DFT results

Li7Sn2 [Cmmm], r2SCAN structure, axes c < a < b / r2SCAN + spin-orbit coupling + Boltzmann transport with a constant mean free path (remark: the same calculation in r2SCAN missed its lab check; so anisotropic that a polycrystal's value can lie far from the mean) / apparent carrier density from the size of the mean Hall coefficient at 295 K 0.633 ×10²² cm⁻³ / Hall mobility at 295 K per nm of mean free path 2.02 cm²/(V s)
α-quartz SiO₂(0001), 9.7 geminal silanols/nm², after 0.7 OH/nm² were exchanged for Cl, reaction OH(surface) + HCl(g) → Cl(surface) + H2O(g), A = 1.44 nm² per surface cell / r2SCAN+rVV10 (remark: not checked against measurements) / mean reaction energy (from zero up to this coverage) 0.49 eV
amorphous In-Ga oxide (In:Ga = 2:1), O atom (bonded to 2 In and 1 Ga; 2.74 Å from the defect) at an O vacancy holding one H (charge +1; as H on metal; the missing O was bonded to 1 In and 2 Ga; nearest metals Ga at 2.1 Å, Ga at 2.5 Å, In at 3.1 Å, Ga at 3.2 Å and Ga at 3.6 Å) / DFT (r2SCAN) (remark: not checked against measurements; a learned potential made the glass; without the cell's charged background, about 0.2 eV higher per unit of positive charge; with the core hole its sign may differ) / initial-state O 1s binding-energy shift (relative to its element's mean in the defect-free film) 0.46 eV / initial-state O 1s binding-energy shift (relative to the same atom without the defect) 0.15 eV
gaseous TeMe(NHMe), name: methyl(methylamido)tellurium / binary-encounter-Bethe (BEB) theory on Hartree-Fock orbitals with an ωB97M-V threshold (remark: not checked against measurements) / peak total electron-impact ionization cross section 13.3 Å² / electron energy at the peak of the ionization cross section 66 eV